According to r2SCAN on HSE06 geometries, the complex formed by platinum at a substitutional site and tin at a substitutional site (Pt(Si)–Sn(Si)) in silicon-I (charge -1, spin 1/2, about C1 symmetry, nucleus: Si with 1 Pt at 2.31 Å and 3 Si at 2.33 to 2.37 Å, 2.31 Å from the atom with the most spin) (remark: sensitive to the k-mesh) has a net spin on the atom (in its Voronoi cell) of 0.167 electrons. According to DD-PBE0 on HSE06 geometries, zinc replacing silicon (Zn(Si)) in 3C-silicon carbide in F-43m, cubic (3C polytype, charge +1, spin 3/2, about Td symmetry, nucleus: Si with 4 C at 1.87 to 1.89 Å, 1.87 Å from the atom with the most spin, mean of 12 alike) has a net spin on the atom (in its Voronoi cell) of 0.008 electrons. According to PBEsol on HSE06 geometries, N on O's site next to N on O's site in HfZrO4 in Pc (polar orthorhombic phase, Hf and Zr in alternate (001) planes, charge +1, spin 1/2, on the O site with 1 Hf and 2 Zr at a mean 2.11 Å and the O site with 1 Hf and 2 Zr at a mean 2.11 Å, about C1 symmetry, nucleus: Hf with 6 O at 2.04 to 2.25 Å and 1 N at 2.34 Å, 3.18 Å from the atom with the most spin) has a net spin on the atom (in its Voronoi cell) of 0.038 electrons. At the DD-PBE0 on HSE06 geometries level, Si on Hf's site next to Si on Hf's site in monoclinic HfO2 in P21/c (charge +1, spin 1/2, about C1 symmetry, nucleus: Si with 5 O at 1.70 to 1.89 Å, part of the defect, 1.75 Å from the atom with the most spin) shows a net spin on the atom (in its Voronoi cell) of -0.006 electrons. At the r2SCAN on HSE06 geometries level, silver replacing tin (Ag(Sn)) in rutile tin dioxide (charge -1, spin 1, about D2h symmetry, nucleus: Ag with 6 O at 2.12 to 2.14 Å, part of the defect and with the most spin) shows a net spin on the atom (in its Voronoi cell) of 0.843 electrons. According to r2SCAN on HSE06 geometries, iron replacing lanthanum (Fe(La)) in A-lanthanum oxide (charge +2, spin 7/2, about Cs symmetry, nucleus: Fe with 4 O at 1.91 Å, part of the defect and with the most spin) has a net spin on the atom (in its Voronoi cell) of 4.073 electrons. According to HSE06, the complex formed by the vacancy and interstitial hydrogen (V(Ge)–Hᵢ) in germanium-I (at the measured lattice, charge 0, spin 1/2, about Cs symmetry, nucleus: Ge with 3 Ge at 2.46 to 2.55 Å and 1 H at 2.72 Å, 3.57 Å from the atom with the most spin, mean of 2 alike) (remark: probably depends on the cell's size; sensitive to the k-mesh) has a net spin on the atom (in its Voronoi cell) of 0.044 electrons, a net s spin on the atom (in its PAW sphere) of 0.009 electrons, a net p spin on the atom (in its PAW sphere) of 0.017 electrons and a net d spin on the atom (in its PAW sphere) of 0.002 electrons. According to HSE06, Mn on Si's site in zinc-blende SiGe in F-43m (an ordered alloy, charge +1, spin 1, about Td symmetry, nucleus: Si with 4 Ge at 2.40 Å, 6.79 Å from the atom with the most spin, mean of 12 alike) (remark: may be spin-contaminated) has a net spin on the atom (in its Voronoi cell) of -0.004 electrons and a net p spin on the atom (in its PAW sphere) of -0.002 electrons. According to DD-PBE0 on HSE06 geometries, Se on As's site next to a vacancy of Ga in zinc-blende GaAs in F-43m (charge 0, spin 1, about Cs symmetry, nucleus: Se with 3 Ga at 2.47 to 2.48 Å, part of the defect, 3.89 Å from the atom with the most spin) (remark: the ground state is unsure) has a net spin on the atom (in its Voronoi cell) of 0.019 electrons. According to DD-PBE0 on HSE06 geometries, the complex formed by hafnium replacing aluminum and an aluminum vacancy (Hf(Al)–V(Al)) in alpha-alumina in R-3c, rhombohedral (charge +1, spin 3/2, about C1 symmetry, nucleus: Hf with 6 O at 1.92 to 2.25 Å, part of the defect, 4.34 Å from the atom with the most spin) (remark: the ground state is unsure) has a net spin on the atom (in its Voronoi cell) of -0.001 electrons. At the HSE06 level, the complex formed by fluorine replacing oxygen and lanthanum replacing zirconium (F(O)–La(Zr)) in zircon-type ZrSiO₄ (charge +1, spin 1/2, about C1 symmetry, nucleus: Si with 4 O at 1.61 to 1.66 Å, 2.87 Å from the atom with the most spin) (remark: the defect's images may have set the spin's place) shows a net spin on the atom (in its Voronoi cell) of -0.004 electrons, a net s spin on the atom (in its PAW sphere) of -0.002 electrons and a net p spin on the atom (in its PAW sphere) of -0.003 electrons. According to r2SCAN on HSE06 geometries, the complex formed by carbon replacing nitrogen and silicon replacing aluminum (C(N)–Si(Al)) in 2H-aluminum nitride (charge +1, spin 1/2, about Cs symmetry, nucleus: Al with 4 N at 1.88 to 1.94 Å, 2.95 Å from the atom with the most spin) has a net spin on the atom (in its Voronoi cell) of -0.001 electrons. According to HSE06, the complex formed by fluorine replacing oxygen and fluorine replacing oxygen (F(O)–F(O)) in monoclinic zirconia in P2₁/c, monoclinic (charge +1, spin 1/2, on the O site with 3 Zr at a mean 2.09 Å and the O site with 3 Zr at a mean 2.09 Å, about C1 symmetry, nucleus: Zr with 5 O at 2.11 to 2.20 Å and 2 F at 2.21 Å, with the most spin) has a net spin on the atom (in its Voronoi cell) of 0.437 electrons, a net s spin on the atom (in its PAW sphere) of 0.035 electrons, a net d spin on the atom (in its PAW sphere) of 0.332 electrons and a net f spin on the atom (in its PAW sphere) of 0.001 electrons.